DFT results

DFT-PBE run on Ti₆Si₂B (space group P6̄2m) finished: ΔH_f = -0.66 eV per atom
DFT-r2SCAN run on CaGe(PO4)2 (space group C2/c) finished: D_calc = 3.63 g/cc, signed distance to the hull of all other phases (positive above) = -6 meV/atom, energy of cohesion = 5.48 eV per atom
r2SCAN+U run on AcCe₃Te₂F₈ (space group Pmc2₁) (remark: the magnetic order is undecided) finished: largest atomic magnetic moment = 0.96 μB, magnetisation μ_0M = 0.14 T, energy of the lowest non-ferromagnetic order relative to the ferromagnetic state = 0.0 meV per magnetic atom
DFT-PBE run on Zr2CoAl3 (space group R-3m) finished: D_calc = 5.37 g/cc, signed distance to the hull of all other phases (positive above) = 29 meV/atom, energy of cohesion = 5.14 eV per atom, total density of states (TDOS) at E_F = 0.99 per eV per atom
DD-r2SCANH with spin-orbit coupling run on YClF₂ (space group Cmcm) finished: energy by which the lowest direct gap exceeds the band gap with the DD-r2SCANH functional = 0.14 eV
r2SCAN+rVV10 run on Mg(OH)Cl (space group P63mc) finished: net spin moment = 0.00 Bohr magnetons per atom
r2SCAN+U run on manganese(II) chloride (space group Pnnm) finished: ΔH_f = -1.62 eV per atom [experiment: MnCl2 (R-3m): formation enthalpy = -481.3 kJ/mol (298 K)]
r2SCAN+rVV10 run on CsSb4O6I (space group P6/mmm) finished: modulus of rigidity (G) = 17 GPa, Young's modulus = 43 GPa
DFT-PBE run on pyrite-type palladium diantimonide finished: D_calc = 8.20 g/cc, signed distance to the hull of all other phases (positive above) = -33 meV/atom, energy of cohesion = 3.37 eV per atom, total density of states (TDOS) at E_F = 0.34 per eV per atom [experiment: density = 8.625 g/cm³ (pyrite, 298 K)]
DFT-r2SCAN run on lanthanum metaborate (space group C2) finished: r2SCAN high-frequency relative permittivity = 3.03
r2SCAN+rVV10 run on Cu₆BaP₂ (space group I4/mmm) finished: cell volume per atom = 15.7 Å³ per atom
DD-r2SCANH with spin-orbit coupling run on double perovskite CaBa₂TeO₆ finished: theoretical band-gap energy = 6.63 eV